wurtzite GaN (space group P63mc), Pt on Ga's site, charge -1, spin 1, about C3v symmetry, nucleus: Ga with 4 N at 1.93 to 1.95 Å, 6.38 Å from the atom with the most spin, mean of 6 alike | PBEsol on HSE06 geometries (remark: the isotropic part lacks core polarization) | ⁶⁹Ga isotropic hyperfine coupling 5.18 MHz | b(⁶⁹Ga) (axial hf term, A∥ = a + 2b) 0.35 MHz
V2AlC (space group No. 194), Cl diffusing interstitially, at the highest saddle for diffusion within the (001) plane, Cl next to 3 V and 3 Al and 1 C | r²SCAN (remark: rough, from a coarse k-mesh) | V_rel 16.8 Å^3
Si, substitutional Rh impurity, neutral, 1 unpaired electron | r²SCAN + T-matrix and Boltzmann transport (remark: this method missed its lab check; leaves out scattering by the defect's spin or reorientation; rough, as its electronic state depends on the k-points) | defect density threshold for 10% suppression of κ_ph at T = 300 K 9.8e+17 per cm³ | defect density threshold for 50% suppression of κ_ph at T = 300 K 2.7e+19 per cm³
amorphous indium zinc oxide with an atomic In:Zn ratio of 2:1, Zn atom (bonded to 6 O; to 5 O without the defect; 2.62 Å from the defect) at interstitial H (charge -1; as a hydroxyl; nearest metals Zn at 2.4 Å, Zn at 2.5 Å, Zn at 2.5 Å, Zn at 2.6 Å and In at 3.0 Å) | r²SCAN (remark: not checked against measurements; a learned potential made the glass; it may ionize in a larger cell; metals trap two of the electrons, and in HSE06 such forms are almost never as stable as charge +1; without the cell's charged background, about 0.2 eV higher per unit of positive charge; with the core hole its sign may differ) | Zn 1s binding energy shift without final-state effects, relative to the Zn average in the defect-free film -0.47 eV | initial-state ΔBE(Zn 1s) vs. the same atom without the defect -0.34 eV
magnesium- and tungsten-doped TiO2 anatase (1 Mg and 1 W in place of titanium in 16 formula units), lowest arrangement found, stress-free, space group Pmm2 | r²SCAN+rVV10 (remark: not checked against measurements) | CN_eff(Mg) 5.9 | largest magnesium shift from the ideal position 0.01 Å | average bond length d_av of W 1.905 Å | smallest nearest-neighbor distance around W 1.858 Å | CN_eff(W) 5.9 | largest tungsten shift from the ideal position 0.04 Å
amorphous In-Ga oxide (In:Ga = 1:5), O atom (bonded to 3 Ga; 2.87 Å from the defect) at interstitial H (charge -1; as H on metal; nearest metals Ga at 1.6 Å, Ga at 2.3 Å, Ga at 2.4 Å, Ga at 2.9 Å and In at 3.2 Å) | LAK on r²SCAN geometries (remark: such values missed their lab check; a learned potential made the glass; usually not the lowest form at this charge) | ¹⁷O NMR quadrupolar coupling parameter C_Q 5.95 MHz
a-In–Ga–Zn–O with cation ratio In:Ga:Zn = 2:1:2, O atom (bonded to 2 In and 2 Zn; to 2 In, 1 Ga and 1 Zn without the defect; 3.93 Å from the defect) at an O vacancy with one H 2.1 Å away (charge -1; as H on metal; the missing O was bonded to 3 In and 1 Zn; the metals nearest to the vacant site are Zn at 1.7 Å, In at 1.7 Å, In at 2.1 Å, In at 2.6 Å and Zn at 3.6 Å) | r²SCAN (remark: such values missed their lab check; a learned potential made the glass; it may ionize in a larger cell; metals trap two of the electrons, and in HSE06 such forms are almost never as stable as charge +1) | ¹⁷O NMR quadrupolar coupling parameter C_Q 2.88 MHz | electric field gradient asymmetry parameter 0.44
4H-SiC (space group No. 186), Cl–Ti complex (Cl_C–Ti_Si), 4H polytype, charge -1, spin 1, on the quasi-cubic site of C and the quasi-cubic site of Si, about Cs symmetry, nucleus: Si with 4 C at 1.82 to 1.94 Å, 2.69 Å from the atom with the most spin, mean of 2 alike | HSE06 | N↑ − N↓ in the atom's Voronoi cell 0.041 electrons | integrated s spin density inside the atomic PAW sphere 0.002 electrons | p-projected spin magnetization within the atom's PAW sphere -0.001 electrons | atomic d spin population ρ_d (PAW sphere) 0.014 electrons
H in place of one Co atom 3.0 Å below the Co/Si-terminated CoSi(100) surface, H sits at the side of the vacancy, whose formation is included | BEEF-vdW on rescaled rev-vdW-DF2 geometries (remark: the same calculation in rev-vdW-DF2 missed its lab check on pure metals) | impurity segregation energy, E(this site) − E(same site type 4.3 Å deep) -0.10 eV
amorphous In-Ga-Zn oxide (In:Ga:Zn = 1:3:6), Ga atom (bonded to 4 O; 3.98 Å from the defect) at an O vacancy holding one H (charge +1; as H on metal; the missing O was bonded to 1 Ga and 3 Zn; nearest metals Zn at 1.6 Å, Ga at 2.3 Å, Zn at 2.5 Å, Ga at 3.0 Å and Zn at 3.2 Å) | HSE06 on r²SCAN geometries (remark: such values missed their lab check; a learned potential made the glass) | ⁷¹Ga quadrupolar coupling constant C_Q -12.7 MHz
uncovered Pt(111) surface, reaction OMe* + H* → MeOH (ligand's removal by adsorbed hydrogen; following MeOH → OMe* + H*), 1.07 nm² cell | rev-vdW-DF2//r²SCAN+rVV10 (remark: not checked against measurements; its electronic state is in doubt) | barrier height 0.22 eV | barrier for the back reaction of the adsorbed products 0.80 eV | overall energy barrier including desorption (largest rise from any state to a later one) 0.53 eV
Co(0001) (clean surface), surface Co atom (bonded to 9 Co, and to W of the adsorbate; 0.1 Å below the adsorbate-free surface's top heavy atom) beside the adsorbed product of the step WCl5 → WCl4* + Cl*, coverage 1.19 per nm² | RPBE ΔSCF on r²SCAN+rVV10 geometries (remark: its lab check passed, but had no case like this; the program warned about the relaxation's electronic state; its calibration, in a metal, may not carry over; the product may have lower forms; about the mean of a spin-split line) | Co 2p3/2 binding energy (referenced to the Fermi level, calibrated to one measured line) 778.61 eV
bare Al(111), Co atom (in C11H10Co2O5; bonded to 5 C, and to Al of the surface) of the adsorbed product of the step CCTBA → CO* + C11H10Co2O5* (CCTBA dissociates at its Co-C bond), coverage 0.91 per nm² | r²SCAN+rVV10 (remark: the product may have lower forms) | minimum bond distance r_min(Co–C) 1.76 Å | Co-C bond length (max) 2.04 Å | interatomic distance of the Co-Al bond (adsorbate to substrate) 2.86 Å | height h above the top non-H atom of the adsorbate-free slab 3.5 Å
thermal Ru ALD on Ru(0001) with Ru(hfac)2(CO)2 as the precursor and CH3CH(CH3)OH as the co-reactant, doses: 10 Pa for 2 s then 100 Pa for 10 s, with 5 s purges, hfac: hexafluoroacetylacetonate | a mean-field microkinetic model on RPBE//rev-vdW-DF2 (worse than guessing on published processes) (remark: this model missed its lab check; the model has no sink for the precursor's carbon, so any that stays limits growth; no growth of Ru; that may be false, as this functional puts deposition too far uphill) | net Ru GPC at 100 °C 0.00 atoms/nm² | net Ru GPC at 200 °C 0.00 atoms/nm² | net Ru GPC at 300 °C 0.00 atoms/nm² | net Ru GPC at 400 °C 0.00 atoms/nm²
hafnon (HfSiO4), B–Si complex (B_Si–Si_Hf), charge 0, spin 1/2, about C1 symmetry, nucleus: O with 1 Si at 1.59 Å and 1 Hf at 2.00 Å, 2.12 Å from the atom with the most spin | r²SCAN on HSE06 geometries (remark: a lower, rearranged state exists; in a test radical the isotropic part was over 25% off the all-electron value) | Fermi contact hyperfine coupling a_iso of ¹⁷O -88.4 MHz | anisotropic ¹⁷O hyperfine coupling constant b (A∥ = a + 2b) -43.7 MHz
amorphous hydrogenated silicon carbide (a-SiC:H) containing 42 at.% hydrogen (Si40C44H60 model), one CO molecule, at one cell's bottleneck, in a ring of 9 Si and 9 C atoms, centred 1.61 Å from the nearest atom of the undisturbed glass, closest contact C to H 1.85 Å | r²SCAN+rVV10 (remark: the glass is a bond-switching model; for the intact gas, which may also react with the glass) | site-to-site jump distance across the barrier 5.6 Å | Δr_max of the glass atoms (initial to final state of the jump) 2.4 Å | E_m of that single hop from its higher-energy site (coarser settings) 1.15 eV | single-jump E_a from the more stable side (coarser settings) 2.09 eV